DFT results

PtSSe, sheet / DFT (PBE) / valence band maximum below the vacuum level 5.85 eV
In3GaS4, sheet / MS2 (remark: doubtful) / valence band maximum below the vacuum level 6.60 eV
ZrS2, sheet, under an in-plane biaxial strain of -2% / HSE06@PBE / valence band maximum below the vacuum level 6.85 eV
HgGeBr5Cl, sheet / LAK (remark: doubtful) / valence band maximum below the vacuum level 7.24 eV
MoTe4Br, sheet, uniaxially strained in-plane by +2%, normal to a shortest lattice vector, remaining dimensions unchanged / DFT (PBEsol) / valence band maximum below the vacuum level 4.98 eV
Pb3Ge5S3Se5, sheet / r2SCAN+rVV10 (remark: doubtful) / valence band maximum below the vacuum level 5.27 eV
InS, sheet / HSE06@PBE / valence band maximum below the vacuum level 6.91 eV
Cr4S3OBr4, sheet, +2% biaxial strain in its plane / DFT (r2SCAN) (remark: doubtful) / valence band maximum below the vacuum level 6.44 eV
BiGe2SbS5, sheet / DFT (PBEsol) (remark: doubtful) / valence band maximum below the vacuum level 5.55 eV
WSSe, sheet / revPBE (remark: doubtful) / valence band maximum below the vacuum level 4.97 eV
ordered Sb2S1.5Se0.5Te, sheet, uniaxially strained by +2% along a shortest lattice vector / DFT (LDA) (remark: doubtful) / valence band maximum below the vacuum level 5.35 eV
BN, sheet / HSE06@PBE / valence band maximum below the vacuum level 6.64 eV
Zr3SnS8, sheet / DFT (PBE) / valence band maximum below the vacuum level 6.58 eV
ordered Ga0.5Al0.5Te, sheet / DFT (PBEsol) (remark: doubtful) / valence band maximum below the vacuum level 5.54 eV
ordered W0.5Mo0.5S2, sheet, uniaxially strained in-plane by +1.5%, normal to a shortest lattice vector, remaining dimensions unchanged / HSE06@PBE / valence band maximum below the vacuum level 6.01 eV
BiOCl, sheet / DFT (r2SCAN) / valence band maximum below the vacuum level 7.60 eV